Computed values

Within r2SCAN, the 11 O atoms (those within 4 Å of the defect) at an O vacancy (charge +2; the missing O was bonded to 3 In and 1 Ga; nearest metals In at 2.2 Å, Ga at 2.4 Å, In at 2.4 Å, In at 2.6 Å and Ga at 3.4 Å) in InGaZnO₄ with an amorphous structure (remark: not checked against measurements; a learned potential made the glass; without the cell's charged background, about 0.2 eV higher per unit of positive charge) is found to have a mean initial-state O 1s core-level shift (CLS) in binding energy vs. the same atoms without the defect of 0.16 eV. The 11 O atoms (those within 4 Å of the defect) at interstitial H (charge -1; as H on metal; nearest metals Ga at 1.6 Å, Ga at 2.5 Å, Zn at 2.8 Å, Zn at 2.9 Å and Zn at 3.4 Å) in amorphous In-Ga-Zn oxide (In:Ga:Zn = 1:3:2) was studied in r2SCAN (remark: not checked against measurements; a learned potential made the glass; usually not the lowest form at this charge; includes a lasting rearrangement of the glass; without the cell's charged background, about 0.2 eV higher per unit of positive charge), where its mean initial-state O 1s core-level shift (CLS) in binding energy vs. the same atoms without the defect equals -0.12 eV.